Calculated properties

[optB88-vdW//rev-vdW-DF2] N2H4* → 2 NH2* on acac-precovered Ir(211) (1.6 acac/nm²), 1.82 nm² cell, acac: acetylacetonate (remark: not checked against measurements; the layer rearranges into a higher form than its reference, and a lower one may exist; the layer has a lower arrangement that the search missed; the search may have missed a lower arrangement of the layer): reaction energy (each species adsorbed separately) = -2.03 eV
[rev-vdW-DF2] cleavage of HCHO* into CH2* and O* on the (111) face of rhodium predosed with 2.5 Me-amd per square nanometre, 1.57 nm² cell, Me-amd: N,N'-dimethylacetamidinate (remark: not checked against measurements): reaction energy (each species adsorbed separately) = -0.22 eV